We ran DFT-PBEsol on CdMg3O4 in Amm2 and found that its lattice constant a is 3.326 Å, its lattice constant b is 7.904 Å, its lattice constant c is 8.222 Å, its density is 3.831 g/cm³ and its mean distance to the nearest neighbour is 1.990 Å.